Simulation summary

compound & space group & system & method & bulk modulus [GPa] \\
\hline
tetragonal Nb2Co2GaBi & I-42d, #122 & - & PBEsol & 167 \\
pyrite-type RuS2 & Pa-3, #205 & P = 9 GPa & r²SCAN & 226 \\
tetragonal Y3AuCu2 & P4/mmm, #123 & - & PBEsol & 83 \\
cubic CdSiF6 & Fm-3m, #225 & - & PBEsol & 82 \\
PdPbF6 & R-3 & - & PET-MAD-S 1.6+D3(BJ) (machine-learned potential) & 28 \\
ScInS2 & R3m & - & PBEsol & 53 \\
monoclinic GaAl3N2P2 & Pm, #6 & - & PBEsol & 127 \\
Ga5N3O3 & Pmm2 & - & HSE06 & 121 \\
Rh3Mg2In & P4/mmm & - & PBEsol & 141 \\
InAl2P2Sb & Cm & - & PBEsol & 65 \\
cubic Ba2AgAs & Fm-3m, #225 & - & MACE-MPA-0 (machine-learned potential) & 26 \\
orthorhombic AuAlSeS & Pma2, #28 & - & optB88-vdW & 25 \\
RhAl3 & Pmmn & - & PET-OMat-S (machine-learned potential) & 116 \\
W2CuRh & Pmm2 & - & PBEsol & 285 \\
tetragonal Zr6Ti4AgAu & I4/mmm, #139 & - & PBEsol & 112 \\
tetragonal Ti2FeH2 & I4/mmm, #139 & - & HISS & 193 \\
orthorhombic KBaTi2O6 & Pmm2, #25 & - & MACE-MPA-0 (machine-learned potential) & 102 \\
monoclinic Sn3TeSeI2 & Cm, #8 & - & LDA & 24 \\
tetragonal NaLiGa2Se4 & I-4, #82 & - & PBEsol & 34 \\
rhombohedral BaLa2ZrO6 & R3, #146 & - & PBEsol & 105 \\
tetragonal LuCu2GaS4 & I-4, #82 & - & PET-OMat-S (machine-learned potential) & 72 \\
orthorhombic HfTaAl2 & Cmmm, #65 & - & r²SCAN & 142 \\
monoclinic Ga5P3As2 & Cm, #8 & - & MACE-MPA-0 (machine-learned potential) & 77 \\
tetragonal RhCoPd2As2 & P-4m2, #115 & - & PBEsol & 185 \\